Computed values

Q: What does GGA-PBEsol give for Ag4Fe2Sn2Se7S (Pm) (at 2 GPa)?
A: The density of states within about 0.4 eV of the Fermi energy is 0.375 states/eV per atom and the maximum local spin moment is 2.998 Bohr magnetons.

Q: What does LAK give for Zr2Ti3Ge4 (P21/c)?
A: The density of states within about 0.4 eV of the Fermi energy is 0.569 states/eV per atom.

Task: estimate the HSE06+D3(BJ) result for HfZr2TiTe8 (#10) (at 2 gigapascals).
Answer: density of states within about 0.4 eV of the Fermi energy 0.238 states/eV per atom

Task: estimate the PBEsol+SOC result for IrNi3Ag6Al2 (#156).
Answer: density of states within about 0.4 eV of the Fermi energy 0.630 states/eV per atom